DFT results

Formula & Symmetry & Method & Result \\
\hline
B8As4Bi3Sb & I-4m2 & DFT (PBE) & density 6.982 g/cm³; mean distance to the nearest neighbour 2.179 Å; lattice constant a 7.230 Å; lattice constant c 10.33 Å; mean distance from Sb to its 4 nearest neighbours 2.266 Å; mean distance from Bi to its 4 nearest neighbours 2.320 Å \\
BiSb7Te12 & R3m & PBE+D3(BJ) & density 6.794 g/cm³; mean distance to the nearest neighbour 3.031 Å; lattice constant a 8.576 Å; lattice constant c 29.84 Å; mean distance from Bi to its 6 nearest neighbours 3.135 Å; mean distance from Sb to its 6 nearest neighbours 3.082 Å \\